According to r2SCAN + SOC, V3B4 [Immm] (remark: not checked against measurements) has a product ρλ of resistivity and mean free path (constant mean free path, along a) of 8.05 ×10⁻¹⁶ Ω m², a product ρλ of resistivity and mean free path (constant mean free path, along b) of 10.0 ×10⁻¹⁶ Ω m², a product ρλ of resistivity and mean free path (constant mean free path, along c) of 10.5 ×10⁻¹⁶ Ω m² and a product ρλ of resistivity and mean free path (constant mean free path, averaged over directions) of 9.40 ×10⁻¹⁶ Ω m². At the HSE06 level, orthorhombic GaPtSc [Pnma] (r2SCAN-relaxed structure, b < a < c) shows a product ρλ of resistivity and mean free path (constant mean free path, along a) of 9.85 ×10⁻¹⁶ Ω m², a product ρλ of resistivity and mean free path (constant mean free path, along b) of 14.4 ×10⁻¹⁶ Ω m², a product ρλ of resistivity and mean free path (constant mean free path, along c) of 22.4 ×10⁻¹⁶ Ω m² and a product ρλ of resistivity and mean free path (constant mean free path, from the conductivity's mean over directions) of 13.9 ×10⁻¹⁶ Ω m².